Calculated properties

thio-LISICON Li₄GeS₄
functional: r2SCAN0
theoretical band gap: 4.64 eV
measured: band gap 4.13 eV (orthorhombic)

siderite (FeCO₃)
functional: HSE06+D3
remark: D3 may have made this false
theoretical least direct gap: 3.73 eV